{"compound": "Sc2NiPt2", "space_group": "Immm", "method": "r²SCAN", "magnetic moment [μB/atom]": 0.04}
{"compound": "La2GaGe", "space_group": "P21/m", "method": "r²SCAN", "magnetic moment [μB/atom]": 0.00}
{"compound": "La3InAl", "space_group": "Cmcm", "method": "r²SCAN", "magnetic moment [μB/atom]": 0.00}
{"compound": "Na2LiPuI6", "space_group": "R3", "method": "r²SCAN+rVV10", "magnetic moment [μB/atom]": 0.50}
{"compound": "Sc2Fe9Al8", "space_group": "R-3m", "method": "r²SCAN", "magnetic moment [μB/atom]": 0.88}
{"compound": "Co6CuGa5", "space_group": "Immm", "method": "r²SCAN", "magnetic moment [μB/atom]": 0.00}
{"compound": "CoRhAl2", "space_group": "Fm-3m", "method": "r²SCAN", "magnetic moment [μB/atom]": 0.00}
{"compound": "Tl3AgMn2Cl9", "space_group": "P-3m1", "method": "r²SCAN+U+rVV10", "magnetic moment [μB/atom]": 0.60}
{"compound": "K3In3RhO8", "space_group": "R-3m", "method": "r²SCAN", "magnetic moment [μB/atom]": 0.07}
{"compound": "Bi3Mn4O12(NO3) (bismuth manganese oxynitrate)", "space_group": "P312", "method": "r²SCAN+U+rVV10", "magnetic moment [μB/atom]": 0.00}
{"compound": "Y5ZrIn6", "space_group": "C2/m", "method": "r²SCAN", "magnetic moment [μB/atom]": 0.00}
{"compound": "ScTi2Pd2In3", "space_group": "Amm2", "method": "r²SCAN", "magnetic moment [μB/atom]": 0.00}
{"compound": "Ca2La6CoRu", "space_group": "Fm-3m", "method": "r²SCAN", "magnetic moment [μB/atom]": 0.04}
{"compound": "Ce3AgGeS7", "space_group": "P63", "method": "r²SCAN", "magnetic moment [μB/atom]": 0.25}
{"compound": "ScTiIn", "space_group": "Cmcm", "method": "r²SCAN", "magnetic moment [μB/atom]": 0.00}
{"compound": "La3Fe4Al2", "space_group": "C2/m", "method": "r²SCAN", "magnetic moment [μB/atom]": 0.00}